Calculated properties

DFT (PBEsol) gives a neutral Va_Pt center (site 1 of 4) in tetragonal V2Pt9Zn (P4/mmm, tetragonal) (48-atom cell, from the pure elements) a defect formation energy of 1.50 eV.

DFT (PBEsol) predicts that a neutral As_P center in hexagonal Sr3Ca3As4P2 (P-62m, hexagonal) (36-atom cell, from the pure elements) has a defect formation energy of 0.02 eV.